Simulation summary

compound & symmetry & case & functional & remark & result \\
\hline
Ni$_{2}$O$_{5}$S & C2/m & - & r²SCAN+U & - & specific heat c$_{v}$ at 298 K 0.591 kJ/(kg K) \\
ScSb3S6 & P21/m & electrons & HSE06 + spin-orbit coupling & - & thermopower at 600 K for a doping level of 1e+18 cm⁻³ -564 μV K⁻¹; thermopower at 600 K for a doping level of 1e+19 cm⁻³ -366 μV K⁻¹; thermopower at 600 K for a doping level of 1e+20 cm⁻³ -173 μV K⁻¹; thermopower at 600 K for a doping level of 1e+21 cm⁻³ -42 μV K⁻¹ \\
B3 beryllium telluride & - & T = 600 K & r²SCAN & - & lattice contribution to the thermal conductivity 37 W/(m K); isotopically pure κ$_{ph}$ 49 W/(m K); lattice thermal conductivity including grain-boundary scattering (100 nm grains) 19 W/(m K); lattice thermal diffusivity 22 mm²/s; C$_{V}$ 1.74 MJ/(m³ K); heat-capacity-weighted phonon–phonon linewidth in per cent of frequency 0.77 \\
barylite (Be$_{2}$BaSi$_{2}$O$_{7}$) & Pnma & - & r²SCAN & without LO-TO splitting & highest-frequency Γ mode without LO–TO splitting 1111 cm⁻¹ \\
ZnSr$_{2}$PN & P2$_{1}$/m & T = 600 K & r²SCAN & - & κ$_{L}$ along a 1.9 W/(m K); lattice thermal conductivity along [010] 2.9 W/(m K); lattice thermal conductivity along the c axis 1.6 W/(m K) \\
Zr2Al4C5 & R-3m & - & r²SCAN & - & Drude plasma energy 2.3 eV; root-mean-square Fermi velocity 0.36 ×10⁶ m/s; total density of states at E$_{F}$ (spin up + spin down) 0.19 per eV per atom; EPC constant λ 0.29; transport electron-phonon coupling constant 0.36; phonon energy ħω where cumulative λ$_{tr}$(ω) reaches λ$_{tr}$/2 43 meV \\
lanthanum oxysulfate (La$_{2}$O$_{2}$(SO$_{4}$)) & C2/c & - & r²SCAN & - & frequency of the highest polar LO mode 1206 cm⁻¹ \\
Fe$_{11}$O$_{12}$ & P$\bar{1}$ & - & HSE & - & optical permittivity ε$_{opt}$ 5.72; refractive index n 2.39; linear birefringence 0.244; reflectivity below the band gap 0.168; electronic polarisability 34.7 Å³ per formula unit \\
CdSbS$_{2}$Br & C2/m & conduction electrons & HSE06 + spin-orbit coupling & - & thermopower at 600 K for a doping level of 1e+18 cm⁻³ -602 μV K⁻¹; thermopower at 600 K for a doping level of 1e+19 cm⁻³ -404 μV K⁻¹; thermopower at 600 K for a doping level of 1e+20 cm⁻³ -212 μV K⁻¹; thermopower at 600 K for a doping level of 1e+21 cm⁻³ -31 μV K⁻¹ \\
NdNaSe$_{2}$ & R$\bar{3}$m & - & r²SCAN + spin-orbit coupling & - & Seebeck coefficient α at 900 K without doping -503 μV K⁻¹ \\
Cu6TaVS8 & P-4m2 & - & r²SCAN & - & mean phonon frequency ⟨ω⟩ for Cu atoms 135 cm⁻¹; mean phonon frequency ⟨ω⟩ for Ta atoms 165 cm⁻¹; mean phonon frequency ⟨ω⟩ for V atoms 323 cm⁻¹; mean phonon frequency ⟨ω⟩ for S atoms 279 cm⁻¹ \\
lanthanum gallate (LaGaO$_{3}$) & Imma & - & r²SCAN & - & ν of the strongest IR band 299 cm⁻¹; highest infrared intensity among the vibrational modes 852 km/mol; total infrared absorption intensity 4433 km/mol; frequency of the highest polar LO mode 669 cm⁻¹ \\
Sn$_{2}$RbBr$_{5}$ & I4/mcm & conduction electrons & HSE06 + spin-orbit coupling & - & thermopower at 900 K for a doping level of 1e+18 cm⁻³ -610 μV K⁻¹; thermopower at 900 K for a doping level of 1e+19 cm⁻³ -413 μV K⁻¹; thermopower at 900 K for a doping level of 1e+20 cm⁻³ -223 μV K⁻¹; thermopower at 900 K for a doping level of 1e+21 cm⁻³ -103 μV K⁻¹ \\
AgSbS & Pnma & - & r²SCAN + spin-orbit coupling & The undoped crystal's own electrons and holes change the coefficient by 10 μV/K or more up to 10¹⁸ per cm³ at 300 K, up to 10¹⁹ at 600 K and up to 10²⁰ at 900 K, and the second set's often at heavier doping and lower temperature too. Those values, of which some even have their sign reversed, hang on the gap, and on giving electrons and holes the same relaxation time. r2SCAN usually makes a gap too narrow. HSE06 gives these bands a gap of 0.70 eV & intrinsic conductivity per unit relaxation time (σ/τ) at room temperature 0.016 ×10¹⁸ per Ω m s; intrinsic conductivity per unit relaxation time (σ/τ) at T = 600 K 0.48 ×10¹⁸ per Ω m s; intrinsic conductivity per unit relaxation time (σ/τ) at T = 900 K 2.0 ×10¹⁸ per Ω m s \\
ordered Mg$_{0.5}$Cd$_{0.5}$O & R$\bar{3}$m & conduction electrons & HSE06 + spin-orbit coupling & - & peak relaxation-time-normalized power factor at room temperature 2.1 ×10¹⁰ W/(m K² s); peak relaxation-time-normalized power factor at 600 K 5.8 ×10¹⁰ W/(m K² s); peak relaxation-time-normalized power factor at 900 K 11 ×10¹⁰ W/(m K² s) \\
Bi4VTe7 & P-3m1 & - & r²SCAN+rVV10 & - & mean phonon frequency ⟨ω⟩ for Bi atoms 70 cm⁻¹; mean phonon frequency ⟨ω⟩ for V atoms 161 cm⁻¹; mean phonon frequency ⟨ω⟩ for Te atoms 93 cm⁻¹ \\